DFT results

Formula	Space group	System	Method	Substitutional energy [eV]
WMoS2Se2	P-3m1	Fe(W) center, site fraction 1/6	r²SCAN+D3(BJ)	2.7